First-principles data

At the r²SCAN+rVV10 level, BeRbF3 [#62] shows a V/N of 15.3 Å³ per atom.